Calculated properties

Compound  Symmetry  Functional  Average volume per atom [Å³ per atom]
C4H6S4  #2  r2SCAN+D4  13.1
Rb9Mn2Te4Cl5  #139  r2SCAN+rVV10  38.0